Cl substituting for Al at the (211) twin boundary in θ-CuAl2, 1.36 solutes per nm² of boundary / r2SCAN + Landauer transport (remark: this method missed its lab check on pure metals' clean boundaries; may include another fault beside the boundary; may not be converged) / additional specific resistance due to the solute 0.077 fΩ m² / specific resistance (resistance × area) 0.991 fΩ m² / mean electron reflectivity 48.5 % / G/A (Landauer) 0.4899 ×10¹⁵ S/m²
amorphous InGaZnO4, Ga atom (bonded to 4 O; 3.55 Å from the defect) at an O vacancy (charge +2; the missing O was bonded to 2 In and 1 Zn; nearest metals Zn at 2.0 Å, In at 2.1 Å, In at 2.3 Å, Zn at 2.7 Å and Zn at 3.1 Å) / DFT-r2SCAN (remark: not checked against measurements; a learned potential made the glass; without the cell's charged background, about 0.2 eV higher per unit of positive charge; with the core hole its sign may differ) / initial-state Ga 1s core-level binding energy shift relative to the Ga average in the defect-free film -0.11 eV / initial-state Ga 1s core-level binding energy shift relative to the same atom in the defect-free structure -0.06 eV
MoO(OH)Cl2(ads) → MoOCl2(ads) + OH(ads) on Mo(111) / r2SCAN+rVV10//rev-vdW-DF2 (remark: the same calculation in rev-vdW-DF2 missed its lab check) / activation energy from the adsorbed reactant 0.52 eV
beta-Si3N4 in P63/m, As on N's site, charge +2, on the N site with 3 Si at 1.73 Å, atom: N with 3 Si at 1.89 Å and 1 As at 2.05 Å, 2.0 Å from the defect / DFT-r2SCAN / ground-state q_Bader(N) -2.03 e / change in N Bader charge relative to the perfect crystal 0.28 e
an adlayer of NH2 on Co/Si-terminated CoSi2(110), 1.21 nm² cell / optB88-vdW//rev-vdW-DF2 (remark: not checked against measurements) / integral formation energy per adsorbate at 0.8 nm⁻², NH3(g)/H2(g) references -1.06 eV / integral formation energy per adsorbate at 3.3 nm⁻², NH3(g)/H2(g) references -0.93 eV / integral formation energy per adsorbate at 4.9 nm⁻², NH3(g)/H2(g) references -0.89 eV / integral formation energy per adsorbate at 6.6 nm⁻², NH3(g)/H2(g) references -0.76 eV / integral formation energy per adsorbate at 8.2 nm⁻², NH3(g)/H2(g) references -0.66 eV / integral formation energy per adsorbate at 9.9 nm⁻², NH3(g)/H2(g) references -0.56 eV
the gas-phase dissociative electron attachment e⁻ + SiF3(NiPr2) → SiF2(NiPr2) + F⁻ / B2GP-PLYP-D3(BJ)//ωB97X-D3(BJ) (remark: not checked against measurements) / 0 K thermochemical threshold energy 3.59 eV
rhombohedral ScRh3Si7 in R-3c, crystal structure from r2SCAN / DFT-HSE06 / specific Sharvin conductance, (0001) plane 0.0507 ×10¹⁵ S/m² / specific Sharvin conductance, (10-10) plane 0.0954 ×10¹⁵ S/m² / specific Sharvin conductance, (11-20) plane 0.0937 ×10¹⁵ S/m² / specific Sharvin conductance, (10-11) plane 0.0938 ×10¹⁵ S/m²
B-Ta2O5 in C2/c, interstitial Si / DD-RSH-CAM (remark: a lower state may be missing; this method missed its lab check) / (3+/4+) level relative to the valence band maximum 4.56 eV / (3+/4+) level's depth below the conduction band minimum 1.09 eV
Co_Pd in free-standing monolayer penta-PdSe2 / r2SCAN+rVV10 / lowest-energy charge state for a mid-gap Fermi level 0.00 e
Au adatom, Se side, on free-standing monolayer Janus 2H-WSSe / r2SCAN+rVV10 (remark: such values missed their lab check) / (0/1+) level relative to the valence band maximum -0.04 eV / (0/1+) level's depth below the conduction band minimum 1.89 eV / CTL (+1/0) w.r.t. vacuum -5.71 eV / (1−/0) level relative to the valence band maximum 1.43 eV / (1−/0) level's depth below the conduction band minimum 0.42 eV / CTL (0/-1) w.r.t. vacuum -4.24 eV
dried amorphous SiO2 surface with strained, exposed Si and a free OH density of 1.4 nm⁻², C atom (bonded to 3 H and C; one of 3 alike) of intact adsorbed (2,4-dimethylpentadienyl)(ethylcyclopentadienyl)ruthenium, surface concentration Γ = 0.69 nm⁻² / r2SCAN on r2SCAN+rVV10 geometries (remark: one small patch, and a learned potential made the glass; the surface is metastable, as it has a lower form) / Bader atomic charge q(C) in the electronic ground state 0.03 e / Bader charge on core-ionised C, counting the hole's positive charge -1.11 e / gain in QTAIM electron population of the adsorbate due to the core hole (exaggerates the charge transfer) 0.07 / range of initial-state C 1s core-level shifts among like atoms (max − min) 0.27 eV
tetragonal dimolybdenum nitride in I41/amd / RPBE on rescaled r2SCAN geometries (remark: not checked against measurements) / bulk ballistic G/A along [010] (T = 300 K) 0.923 ×10¹⁵ S/m²